Computed values

Compound  Space group  Case  Functional  Remark  Result
L12 Fe$_3$Ge  -  uniaxial strain ε = -1% along [001]  DFT-PBEsol  -  atomic orbital magnetic moment (most magnetic element) 0.052 Bohr magnetons; strain energy 0.307 meV per atom; axial stress under uniaxial loading (tensile positive) -0.859 GPa
rhombohedral PdCo  R$\bar{3}$m, no. 166  at 12 GPa  DFT (LDA)  -  atomic orbital magnetic moment (most magnetic element) 0.106 Bohr magnetons
MnInAl2  I4/mmm  -  DFT (r2SCAN)  doubtful  atomic orbital magnetic moment (most magnetic element) 0.018 Bohr magnetons
RhPtNiGa  F-43m  +2.25% biaxial strain in the (110) plane  DFT (LDA)  -  atomic orbital magnetic moment (most magnetic element) 0.041 Bohr magnetons; strain energy 13.80 meV per atom; average of the two in-plane principal stresses (tension taken as positive) 7.208 GPa
Ru2FeAl  Fm-3m  -0.8% biaxial strain in the (110) plane  DFT (LDA)  not the ground state  atomic orbital magnetic moment (most magnetic element) 0.078 Bohr magnetons; strain energy 2.522 meV per atom; average of the two in-plane principal stresses (tension taken as positive) -4.126 GPa
hexagonal Ir$_3$Cr  P6$_3$/mmc, no. 194  uniaxial strain ε = +1.5% along [0001]  DFT (r2SCAN)  doubtful  atomic orbital magnetic moment (most magnetic element) 0.072 Bohr magnetons; strain energy 5.037 meV per atom; axial stress under uniaxial loading (tensile positive) 7.544 GPa
trigonal manganese disulphide  P$\bar{3}$m1, no. 164  (0001) biaxial strain, ε = +2.4%  DFT (LDA)  -  atomic orbital magnetic moment (most magnetic element) 0.003 Bohr magnetons; strain energy 5.906 meV per atom; average of the two in-plane principal stresses (tension taken as positive) 3.045 GPa
trigonal CuNiCo  P3m1, no. 156  at 8 GPa  DFT (LDA)  -  atomic orbital magnetic moment (most magnetic element) 0.065 Bohr magnetons
cubic AlCo$_2$Ta  Fm$\bar{3}$m, no. 225  +2% (110) biaxial strain, out-of-plane dimension fixed  DFT-PBEsol  -  atomic orbital magnetic moment (most magnetic element) 0.056 Bohr magnetons; average of the two in-plane principal stresses (tension taken as positive) 9.322 GPa
tetragonal AlFe$_2$Mn  P4/mmm, no. 123  in the MnFe$_2$Ga lattice  DFT-PBEsol  -  atomic orbital magnetic moment (most magnetic element) 0.013 Bohr magnetons
VMnAl2  P4/mmm  -3% biaxial strain in the (001) plane  DFT-PBEsol  -  atomic orbital magnetic moment (most magnetic element) 0.019 Bohr magnetons; strain energy 10.94 meV per atom; average of the two in-plane principal stresses (tension taken as positive) -5.865 GPa
hexagonal PtCo$_6$Rh  P$\bar{6}$m2, no. 187  -  DFT (LDA)  -  atomic orbital magnetic moment (most magnetic element) 0.064 Bohr magnetons; Poisson's ratio (Voigt–Reuss–Hill average) 0.311; v$_L$ (polycrystal) 5.776 km s⁻¹; isotropic aggregate V$_S$ 3.022 km s⁻¹; Θ$_D$ (elastic) 450.5 K
isoferroplatinum (Pt$_3$Fe)  -  (001) biaxial strain, ε = -1.6%  DFT (LDA)  not the ground state  atomic orbital magnetic moment (most magnetic element) 0.113 Bohr magnetons; strain energy 8.367 meV per atom; average of the two in-plane principal stresses (tension taken as positive) -6.162 GPa
tetragonal FeMn$_2$Si  P4/mmm, no. 123  -  DFT (LDA)  -  atomic orbital magnetic moment (most magnetic element) 0.037 Bohr magnetons
tetragonal Pt$_4$Co  I4/mmm, no. 139  -  DFT-PBEsol  -  atomic orbital magnetic moment (most magnetic element) 0.063 Bohr magnetons; Poisson's ratio (Voigt–Reuss–Hill average) 0.349; v$_L$ (polycrystal) 4.485 km s⁻¹; isotropic aggregate V$_S$ 2.160 km s⁻¹; Θ$_D$ (elastic) 298.6 K
cubic CoMn  Pm$\bar{3}$m, no. 221  +4.5% strain along [001], no Poisson relaxation  DFT (LDA)  -  atomic orbital magnetic moment (most magnetic element) 0.030 Bohr magnetons; strain energy 21.43 meV per atom; axial stress under uniaxial loading (tensile positive) 14.00 GPa
tetragonal Cu$_2$PtMn  P4/mmm, no. 123  at 2.5 GPa  DFT-PBEsol  -  atomic orbital magnetic moment (most magnetic element) 0.010 Bohr magnetons
B2 PdMn  Pm$\bar{3}$m, no. 221  (001) biaxial strain, ε = +1.2%  DFT-PBEsol  not the ground state  atomic orbital magnetic moment (most magnetic element) 0.006 Bohr magnetons; average of the two in-plane principal stresses (tension taken as positive) -1.173 GPa
cubic ZnIrCrTi  F$\bar{4}$3m, no. 216  uniaxial strain ε = -2% along [001]  DFT-PBEsol  -  atomic orbital magnetic moment (most magnetic element) 0.041 Bohr magnetons; strain energy 2.797 meV per atom; axial stress under uniaxial loading (tensile positive) -3.261 GPa
FeCuGa2  P4/mmm  -2.4% uniaxial strain along [001]  DFT-PBEsol  -  atomic orbital magnetic moment (most magnetic element) 0.064 Bohr magnetons; strain energy 0.494 meV per atom; axial stress under uniaxial loading (tensile positive) -0.698 GPa
Ni2Mn  P-3m1  -  DFT (r2SCAN)  not the ground state; doubtful  atomic orbital magnetic moment (most magnetic element) 0.018 Bohr magnetons
tetragonal Co$_3$Nb  I4/mmm, no. 139  at 1.5 GPa  DFT-PBEsol  -  atomic orbital magnetic moment (most magnetic element) 0.034 Bohr magnetons
hexagonal FeY$_6$As$_2$  P$\bar{6}$2m, no. 189  -  DFT (r2SCAN)  doubtful  atomic orbital magnetic moment (most magnetic element) 0.061 Bohr magnetons
tetragonal Rh$_2$CrCa  P4/mmm, no. 123  at 12 GPa  DFT (r2SCAN)  doubtful  atomic orbital magnetic moment (most magnetic element) 0.013 Bohr magnetons
tetragonal Al$_3$Fe$_2$Mn  P4/mmm, no. 123  -  DFT-PBEsol  -  atomic orbital magnetic moment (most magnetic element) 0.042 Bohr magnetons; Poisson's ratio (Voigt–Reuss–Hill average) 0.260; v$_L$ (polycrystal) 7.319 km s⁻¹; isotropic aggregate V$_S$ 4.167 km s⁻¹; Θ$_D$ (elastic) 604.7 K
face-centered cubic nickel  -  (110) biaxial strain, ε = +0.5%  DFT (LDA)  -  atomic orbital magnetic moment (most magnetic element) 0.045 Bohr magnetons; strain energy 0.676 meV per atom; average of the two in-plane principal stresses (tension taken as positive) 2.355 GPa
cubic AlCuAgMn  F$\bar{4}$3m, no. 216  (001) biaxial strain, ε = -1%  DFT-PBEsol  -  atomic orbital magnetic moment (most magnetic element) 0.003 Bohr magnetons; strain energy -0.210 meV per atom; average of the two in-plane principal stresses (tension taken as positive) -0.046 GPa
cubic ZnCoRhTa  F$\bar{4}$3m, no. 216  (110) biaxial strain, ε = +2.4%  DFT-PBEsol  -  atomic orbital magnetic moment (most magnetic element) 0.019 Bohr magnetons; strain energy 13.59 meV per atom; average of the two in-plane principal stresses (tension taken as positive) 6.379 GPa
ScCo2Sn  P4/mmm  P4/mmm order with 67% unlike pairs  DFT (r2SCAN)  doubtful  atomic orbital magnetic moment (most magnetic element) 0.032 Bohr magnetons; relative energy E$_{rel}$ (reference: Fm$\bar{3}$m ordering) 106.7 meV per atom
cubic Co$_2$MnGe  Fm$\bar{3}$m, no. 225  (001) biaxial strain, ε = -1.5%  DFT-PBEsol  -  atomic orbital magnetic moment (most magnetic element) 0.016 Bohr magnetons; strain energy 4.360 meV per atom; average of the two in-plane principal stresses (tension taken as positive) -4.041 GPa
tetragonal GaMnNi$_2$  I4/mmm, no. 139  at 15 GPa  N12  -  atomic orbital magnetic moment (most magnetic element) 0.028 Bohr magnetons
cubic GaCoFeV  F$\bar{4}$3m, no. 216  -  DFT-PBEsol  -  atomic orbital magnetic moment (most magnetic element) 0.006 Bohr magnetons